Computed values

- hydroxylated α-cristobalite SiO$_2$(101) with 4.9 single silanols per nm², etch step (*O)2(*S)SiF + H2O(g) → (*O)(*S)SiF(OH) + *OH (H2O breaking the Si-O back bond; S in place of one of the site's O neighbours), 1.63 nm² cell: RPBE//r2SCAN+rVV10 (remark: not checked against measurements) adsorption energy before reaction (negative if bound) -0.32 eV, reaction energy (from the separated reactants to the product) 0.82 eV, reaction energy (from the separated reactants to the product, at the best site found) 0.24 eV
- H-covered Si(001)-2×1 with unrebonded SB steps, reaction Si2H6(g) + H* → SiH3* + SiH4(g) (exchange with a surface group; the molecule's Si atom gives one of its own H atoms to the leaving group, and takes the surface's) at a surface Si atom at a step's edge, 4.73 nm² cell: r2SCAN+rVV10 (remark: not checked against measurements) adsorption energy before reaction (negative if bound) -0.29 eV, reaction energy (from the separated reactants to the separated products) -0.13 eV, reaction energy (from the separated reactants to the adsorbed products, before desorption) -0.33 eV, desorption energy of the gaseous product 0.20 eV
- dimerized Si$_{0.5}$Ge$_{0.5}$(100)-(2×1) with all dimer atoms singly capped by hydrogen, etch step (*Ge)(*Si)SiF2 + HF(g) → (*Ge)SiF3 + *SiH (HF breaking the Si-Si back bond; once the site has reacted with 1 HF), at the Si that starts bonded to F at 1.60, F at 1.61, Si at 2.35 and Ge at 2.39 Å, whose 2.35 Å bond breaks, 1.22 nm² cell: r2SCAN+rVV10 (remark: not checked against measurements; one random arrangement of the alloy) adsorption energy before reaction (negative if bound) -0.30 eV, reaction energy (from the separated reactants to the product) -1.31 eV
- germanium (100) surface in the 2×1 reconstruction with one hydrogen atom at each end of every dimer, etch step (*Ge)2(*GeH)GeF + HF(g) → (*Ge)2GeF2 + *GeH2 (HF breaking the Ge-Ge dimer bond), 1.28 nm² cell: RPBE//r2SCAN+rVV10 (remark: not checked against measurements) adsorption energy before reaction (negative if bound) -0.19 eV, reaction energy (from the separated reactants to the product) -0.16 eV